* fluorinated (-111) face of monoclinic-phase HfO2 carrying 18.3 fluorine atoms per square nanometer, intact adsorbed ZnEt2, at a coverage of 0.76/nm²: r2SCAN on r2SCAN+rVV10 geometries (remark: the surface is metastable, as it has a lower form; a bond of the surface opens) adsorbate-induced VL shift vs. the surface before adsorption -0.32 eV
* clean (10-10) surface of wurtzite ZnO, reacted SiH2I2 (split into H2ISi (on O and Zn) and I (on Zn)), at a coverage of 0.75/nm²: r2SCAN on r2SCAN+rVV10 geometries (remark: other products may be lower) adsorbate-induced VL shift vs. the surface before adsorption -0.15 eV
* Ge(100)-2×1 surface saturated with H–Ge–Ge–OH dimers, all oriented the same way within a row, adsorbed product of the step O-H* + SiH2Cl2 → O-SiH2Cl* + HCl, at a coverage of 0.78/nm²: r2SCAN on r2SCAN+rVV10 geometries (remark: the product may have lower forms) adsorbate-induced VL shift vs. the surface before adsorption 0.12 eV